Simulation summary

CHGNet 0.3.0 (machine-learned potential) predicts that NbMoO5 (Amm2) (biaxial ε_∥ = -1.5%, (001) plane) has an E(ε) − E(0) of 6.273 meV per atom and a mean in-plane stress σ_∥ (positive = tensile) of -4.899 GPa.